DFT results

| Formula | Space group | System | Functional | Remark | Result |
|---|---|---|---|---|---|
| tungsten monocarbide (WC) | No. 187 | WC-type phase, biaxial tension in (0001), ε_xx = ε_yy, σ_zz = 0, z normal to the plane | DFT-r2SCAN | past the first instability in r2SCAN | lowest phonon frequency at 16% biaxial strain (small-supercell wavevectors, translational modes excluded, negative if imaginary) -5.17 THz |
| niobium trialuminide (NbAl3) | No. 139 | D0₂₂ type, tensile loading along [100] superimposed on 2 GPa hydrostatic tension held fixed, remaining stresses relaxed, stress and strain referred to the hydrostatically stretched state | DFT-r2SCAN | - | lowest normal-mode frequency of a small supercell at tensile strain ε = 10% (centre-of-mass translations omitted, negative for an unstable mode) 2.92 THz; lowest normal-mode frequency of a small supercell at tensile strain ε = 12.5% (centre-of-mass translations omitted, negative for an unstable mode) 2.27 THz |